* Sn5O2(PO4)2 (P-1, no. 2), electrons in the conduction band: HSE06 with spin–orbit coupling maximum PF/τ at 300 K 4.4 ×10¹⁰ W/(m K² s), maximum PF/τ at 600 K 7.9 ×10¹⁰ W/(m K² s), maximum PF/τ at 900 K 10 ×10¹⁰ W/(m K² s)
* Y4O4S3 (Amm2, no. 38): r2SCAN (remark: signs depend on the cell's orientation) frequency-doubling coefficient d31 -6.33 pm/V, frequency-doubling coefficient d33 -1.95 pm/V, frequency-doubling coefficient d32 -0.44 pm/V
* BaCaAs2O7 (P-1), holes: r2SCAN with spin–orbit coupling (remark: The holes are so heavy that they may hop rather than move in bands, which the calculation assumes) thermopower S with 1e+18 carriers/cm³ at 300 K 748 μV K⁻¹, thermopower S with 1e+19 carriers/cm³ at 300 K 550 μV K⁻¹, thermopower S with 1e+20 carriers/cm³ at 300 K 352 μV K⁻¹, thermopower S with 1e+21 carriers/cm³ at 300 K 158 μV K⁻¹
* Cu2AlBS4 (I-4, no. 82): r2SCAN hole Fröhlich mass 1.3 m₀, Frohlich mass (electron) 0.48 m₀
* MgInCr4Se8 (F-43m), at 300 K: r2SCAN phonon frequency at which cumulative κ_lat reaches 50% of the total 43 cm-1, phonon frequency at which cumulative κ_lat reaches 90% of the total 95 cm-1
* AgMgP2O7 (C2): r2SCAN (remark: without LO-TO splitting) top zone-centre optical mode 1184 cm-1
* CaRh2Ge2 (calcium rhodium germanide) (I4/mmm, no. 139), p-type carriers: r2SCAN with spin–orbit coupling (remark: The undoped crystal's own electrons and holes change the coefficient by 10 μV/K or more up to 10²¹ per cm³ at 300 K, up to 10²¹ at 600 K and up to 10²¹ at 900 K, and the second set's often at heavier doping and lower temperature too. Those values hang on the overlap, and on giving electrons and holes the same relaxation time. HSE06 gives these bands no gap) thermopower S with 1e+18 carriers/cm³ at 600 K 1 μV K⁻¹, thermopower S with 1e+19 carriers/cm³ at 600 K 1 μV K⁻¹, thermopower S with 1e+20 carriers/cm³ at 600 K 1 μV K⁻¹, thermopower S with 1e+21 carriers/cm³ at 600 K 0 μV K⁻¹
* IrGeP (Pmn21), holes: r2SCAN with spin–orbit coupling (remark: The undoped crystal's own electrons and holes change the coefficient by 10 μV/K or more up to 10¹⁸ per cm³ at 300 K, up to 10¹⁹ at 600 K and up to 10²⁰ at 900 K, and the second set's often at heavier doping and lower temperature too. Those values hang on the gap, and on giving electrons and holes the same relaxation time. r2SCAN usually makes a gap too narrow. HSE06 gives these bands a gap of 0.45 eV) thermopower S with 1e+18 carriers/cm³ at 600 K 118 μV K⁻¹, thermopower S with 1e+19 carriers/cm³ at 600 K 207 μV K⁻¹, thermopower S with 1e+20 carriers/cm³ at 600 K 226 μV K⁻¹, thermopower S with 1e+21 carriers/cm³ at 600 K 129 μV K⁻¹